Formula  Functional  Remark  Thermodynamic threshold energy at 0 K [eV]
the gas-phase dissociative electron attachment e⁻ + GeO(OH) → Ge(OH)⁻ + O  B2GP-PLYP-D3(BJ)//ωB97X-D3(BJ)  not checked against measurements  3.39
gas-phase dissociative electron attachment e⁻ + AlMe2Ph → AlMe2 + Ph⁻  B2GP-PLYP-D3(BJ)//ωB97X-D3(BJ)  not checked against measurements  3.00